hexagonal iron monogermanide, (10-10) surface plane, Ge termination above 2 Fe; DFT-r2SCAN; WF: 4.50 eV
lanthanum monosilicide (LaSi) (Cmcm), (010) surface plane, La termination above 2 Si; DFT-r2SCAN; WF: 2.03 eV
Zr2Co21B6 (Fm-3m), neutral Zr vacancy, Zr-rich; DFT-r2SCAN; defect formation energy (no ionic relaxation): 4.18 eV; Δμ_tot: 2.7 Bohr magnetons
Ca5MnO6 (C2/m), (51-1) surface plane, Ca5MnO6 termination above Ca5MnO6; r2SCAN+U; sphere-integrated magnetic moment of the topmost manganese atoms: 4.19 Bohr magnetons
Ag2MgSiSe3S (Cm); DFT-r2SCAN; distance between the nearest silicon and sulfur atoms: 2.15 angstrom; distance between the nearest silicon and selenium atoms: 2.29 angstrom; distance between the nearest magnesium and sulfur atoms: 2.49 angstrom; distance between the nearest silver and sulfur atoms: 2.52 angstrom
Cd2SeS (P3m1), substitutional In on the Cd site, Wyck. 1b, frac. coords. 1/3 2/3 0.48; r2SCAN+rVV10 with HSE06 band edges; (0/+1) defect level above the top of the valence band: 1.71 eV; donor ionization energy (0/+1): 0.02 eV
ilmenite-type ZnGeO3 (R-3), F on O's site, in the growth that favours it most; r2SCAN with HSE06 band edges; defect formation energy E^f for a mid-gap Fermi level: -0.49 eV
cassiterite (tin(IV) oxide), substitutional Nb on the Sn site paired with a vacant Sn site; DFT-HSE06 (remark: Nb_Sn–v_Sn can rearrange into a lower defect); metastable (-2/-1) defect level above the top of the valence band: 1.66 eV; metastable (-2/-1) defect level below the bottom of the conduction band: 1.18 eV
Pt3Ge2 (Cmcm), (010) surface plane, 2 Pt termination above Ge; DFT-r2SCAN; WF: 4.95 eV
barium hexafluorohafnate (BaHfF6) (Cmme), vacant F site, 16o site at fractional coordinates 0.19, 0.13, 0.75, growth conditions minimizing the defect's formation energy; r2SCAN with HSE06 band edges (remark: further charges may be stable); ΔE_f(q = +1) with the Fermi energy at the VBM: -6.48 eV; ΔE_f(q = 0) with the Fermi energy at the VBM: 1.65 eV; ΔE_f(q = -1) with the Fermi energy at the VBM: 10.07 eV
L21 Rh2CuSn, (111) surface plane, a half layer of Cu termination above Rh; DFT-r2SCAN; mean of the two principal surface stresses (tension positive): 0.9 N/m
Y5Hf3N8 (R-3m); DFT-r2SCAN; formation energy per atom: -1.97 eV/atom
CaP4 (P21/c), (100) surface plane, a half layer of Ca termination above P, from the bulk band edges; DFT-HSE06; conduction band minimum below the vacuum level: 2.49 eV
lead tetraborate (PbB4O7) (Pmn21), vacant O site, 2a site, fractional coordinates 0, 0.76, 0.39, growth limit where the defect forms most readily; r2SCAN with HSE06 band edges (remark: further charges may be stable); defect formation energy E^f for a mid-gap Fermi level: 1.74 eV
Ca2NiAl3 (P63/mmc), (0001) surface plane, Ca termination above 3 Al; DFT-r2SCAN; WF: 1.61 eV
Sr4SbAsO (I4mm), substitutional C on the As site; r2SCAN+rVV10 with HSE06 band edges; (+1/+2) defect level above the top of the valence band: 0.02 eV; (+1/+2) defect level below the bottom of the conduction band: 1.72 eV; (0/+1) defect level above the top of the valence band: 0.42 eV; donor ionization energy (0/+1): 1.32 eV; acceptor ionization energy (-1/0): 0.94 eV; (-1/0) defect level below the bottom of the conduction band: 0.80 eV
Li3SmSb2 (P-3m1), interstitial H; r2SCAN with HSE06 band edges (remark: 4f levels left out); acceptor ionization energy (-1/0): 0.00 eV; (-1/0) defect level below the bottom of the conduction band: 0.07 eV
BaMg2O3 (Immm), (011) surface, ending in half a plane of Ba over O, from the bulk band edges; DFT-r2SCAN; ionization energy: 3.51 eV
silver indium pyrophosphate (AgInP2O7) (P21/c), (100) surface plane, O termination above O and P, from the bulk band edges; DFT-r2SCAN; conduction band minimum below the vacuum level: 4.25 eV
zircon-type ytterbium vanadate, (110) surface plane, 2 O termination above YbV; DFT-r2SCAN; outward displacement of the outermost O atoms relative to the slab centre: 0.05 angstrom
Nb2S9 (P-1), substitutional O on the S site, 2i site at (0.44, 0.74, 0.89), under the growth conditions most favorable for the defect; r2SCAN+rVV10 with HSE06 band edges (remark: further charges may be stable); defect formation energy E^f for a mid-gap Fermi level: 1.62 eV
Bi4V2O11 (P-1), vanadium self-interstitial; r2SCAN with HSE06 band edges (remark: further charges may be stable); luminescence band width at room temperature for capture of a hole by the defect with charge +4: 0.58 eV
SnGeTe2 (R-3m), (0001) surface plane, a half layer of Ge termination above Te; r2SCAN+rVV10; mean of the two principal surface stresses (tension positive): 0.0 N/m
La3SbO3 (C2/m), substitutional Zr on the La site, 4i site at (0.13, 0, 0.9), under the growth conditions most favorable for the defect; r2SCAN with HSE06 band edges (remark: further charges may be stable); defect formation energy E^f for a mid-gap Fermi level: 1.19 eV